Calculated properties

According to WC, W3P2N in R32 (remark: doubtful: it includes the strain energy of another functional's geometry) has an energy of mixing from WN and WP in the P-6m2 structure of 232.7 meV/atom.

According to HSE06, the (10-11) face of Sn2VNb4 in R-3m (t_film = 8.0 Å) has a density of states within about 0.2 eV of the Fermi level of 0.402 states/eV per atom, a spin polarisation near the Fermi level of -16.08 % and a largest spin moment on one atom of 2.370 μB.

At the r²SCAN level, the (100) face of AlInMg in P4/nmm (t_film = 7.7 Å) shows a mean distance to the nearest neighbour of 2.907 Å, a distance between the film's outermost nuclei of 6.257 Å and a shortest distance between two atoms of 2.711 Å.

At the HSE06 level, a neutral vacancy on the S sublattice (next to 2 In and 1 Sc) in a sheet of InScS3 (cell size N_atoms = 20) (remark: doubtful) shows an electron affinity of 4.70 eV.

At the r²SCAN level, a neutral Ti-on-Ta antisite (next to 12 Co and 4 Ta) in TiTa3Co8 in P-4m2 (24-atom cell) shows a density of states within about 0.4 eV of the Fermi level of 1.121 states/eV per atom, a spin polarisation near the Fermi level of 1.16 %, a net spin moment of the cell of 21.39 μB and a largest spin moment on one atom of 1.478 μB.

At the r²SCAN+D3(BJ)-ATM level, the (100) face of Pt4Sr2Si3 in I-4m2 (t_film = 4.1 Å) (remark: doubtful: it includes the strain energy of another functional's geometry) shows a surface energy of 1.28 J/m².

According to LDA, an O dopant on a P site (site 1 of 2) in Al2PN in Cm (1-in-9 replacement) (remark: doubtful) has a net spin moment of the cell of 0.278 μB and a largest spin moment on one atom of 0.153 μB.

At the r²SCAN level, Ti3GaO6 in R3 (remark: doubtful: two programs disagree under PBEsol) shows a density of states within about 0.4 eV of the Fermi level of 0.380 states/eV per atom, a spin polarisation near the Fermi level of 79.78 % and a largest spin moment on one atom of 1.044 μB.

At the r²SCAN+D3(BJ)-ATM level, SnZnCu2O4 in Pmm2 shows a density of states within about 0.4 eV of the Fermi level of 0.133 states/eV per atom, a spin polarisation near the Fermi level of 0.62 % and a largest spin moment on one atom of 0.629 μB.

At the r²SCAN+D3(BJ) level, the (010) surface of Ti6TaIn5 in Cmmm (19.7 Å film) shows a work function of 4.38 eV.

At the HSE06 level, a Nb dopant on a Ti site in TiZrSi2O8 in Cm (1-in-4 replacement) (remark: doubtful: it includes the strain energy of another functional's geometry) shows a substitution energy of 2.24 eV.

According to MS1, the (110) surface of CsBr2 in I4/mmm (3.4 Å film) has an electron affinity of 2.76 eV.